Computed values

Task: estimate the r2SCAN+rVV10 result for As4Ca3In2 (space group Pnnm) (at a temperature of 300 K).
Answer: median v_g of heat-carrying phonons along the κ_max direction 1.9 km/s and median lifetime of heat-carrying phonons along the direction of highest thermal conductivity 7.9 ps

Q: What does r2SCAN+rVV10 give for 2H-MoS2 (space group P63/mmc) (at a temperature of 300 K)?
A: The median v_g of heat-carrying phonons along the κ_max direction is 3.4 km/s and the median lifetime of heat-carrying phonons along the direction of highest thermal conductivity is 29 ps.

Task: estimate the r²SCAN result for CuO (space group P42/mmc) (at a temperature of 600 K).
Answer: frequency at 50% cumulative lattice thermal conductivity for 100 nm grains 104 1/cm and frequency at 90% cumulative lattice thermal conductivity for 100 nm grains 236 1/cm

Q: What does HSE06 + spin-orbit coupling give for p-type conduction in Se4Te3 (space group C2/m)?
A: The absolute Seebeck coefficient S(T = 900 K) at doping level N = 1e+18 cm⁻³ is 7 uV/K, the absolute Seebeck coefficient S(T = 900 K) at doping level N = 1e+19 cm⁻³ is 7 uV/K, the absolute Seebeck coefficient S(T = 900 K) at doping level N = 1e+20 cm⁻³ is 6 uV/K and the absolute Seebeck coefficient S(T = 900 K) at doping level N = 1e+21 cm⁻³ is 1 uV/K.

Task: estimate the r²SCAN result for ClH2O2Sm (space group Pnma).
Answer: NN O–H separation 0.97 Å, NN Sm–O separation 2.38 Å and NN H–Cl separation 2.49 Å

Q: What does r2SCAN+rVV10 give for AsMg2P3Sn2 (space group C2)?
A: The hull distance is 2 meV per atom, the E_coh per atom is 3.44 eV per atom, the ρ is 3.71 g cm⁻³ and the SOC-corrected formation energy is -0.401 eV per atom.

Q: What does r2SCAN+U and HSE06 give for MoO4Sr2 (space group Pbca) (remark: has imaginary modes)?
A: The electronic contribution to the dielectric constant is 4.72, the lattice contribution to the static dielectric constant is 15.2, the index of refraction (n) is 2.17, the optical birefringence is 0.169, the normal-incidence reflectivity from ε_∞ is 0.137 and the electronic part of the polarisability (α_el) is 13.4 Å³ per formula unit.

Q: What does r2SCAN + spin-orbit coupling give for p-type conduction in BeCd4Te5 (space group I-4)?
A: The absolute Seebeck coefficient S(T = 600 K) at doping level N = 1e+18 cm⁻³ is 566 uV/K, the absolute Seebeck coefficient S(T = 600 K) at doping level N = 1e+19 cm⁻³ is 370 uV/K, the absolute Seebeck coefficient S(T = 600 K) at doping level N = 1e+20 cm⁻³ is 185 uV/K and the absolute Seebeck coefficient S(T = 600 K) at doping level N = 1e+21 cm⁻³ is 62 uV/K.